Computed values

Formula; System; Theory; Remark; Result
H-terminated Si(100)-(2×1) (one H per dimer atom); "etch step H2O2(g) → H2O (near the surface, with no covalent bond to it) + O (on the site's neighbour Si and a further Si), with the surface's Si-Si parted (the first reaction of H2O2 near the C-Si back bond of (*Si)2(*SiH)CH; C in place of the reacting Si atom), 1.18 nm² cell"; HSE06-D3(BJ)//r2SCAN+rVV10 with a ωB97M-V cluster correction; "r2SCAN+rVV10 missed its lab check on barriers; another bond may react more easily"; "barrier height ΔE‡ above the adsorbed pre-reaction complex 1.02 eV; saddle-point energy relative to the separated-reactant asymptote 0.66 eV; Ea (reverse) 6.42 eV; overall activation energy (maximum energy increase from any state to any subsequent state) 1.02 eV"
H-terminated Ge(100)-(2×1) (one H per dimer atom); "etch step (*Ge)GeF3 → *GeF + GeF2(g) (GeF2 leaving; once the site has reacted with 2 HF), 1.28 nm² cell"; HSE06-D3(BJ)//r2SCAN+rVV10 with a ωB97M-V cluster correction; r2SCAN+rVV10 missed its lab check on barriers; "activation energy Ea 1.05 eV; ΔE_overall (maximum of later-state minus earlier-state energy, incl. desorption) 1.05 eV"